Simulation summary

compound  case  method  remark  total kinetic energy of the slab atoms after 53 fs [eV]  total kinetic energy of the slab atoms after 73.4 fs [eV]  total kinetic energy of the slab atoms after 92.7 fs [eV]  total kinetic energy of the slab atoms after 111.5 fs [eV]  total kinetic energy of the slab atoms after 153.7 fs [eV]  total kinetic energy of the slab atoms after 403 fs [eV]
clean Si(100)-p(2×2) asymmetric-dimer surface after addition of 13.5 F/nm²  one impact of a neutral 35 eV Ar atom, incident along the normal, aimed at a point 0.1 Å from the highest Si atom, on a line that passes 1.30 Å from F 0.8 Å above the top and 1.50 Å from F 0.6 Å above the top, slab at 0 K, depths below the host's highest atom, negative above it  r2SCAN molecular dynamics  one trajectory, not a mean  19.08  13.04  11.46  9.70  8.03  7.78